1. YCrO3 (Pnma): the spin-polarised Bethe-Salpeter equation (on G0W0's levels from HSE06) lowest d-d exciton energy (BSE) 2.11 eV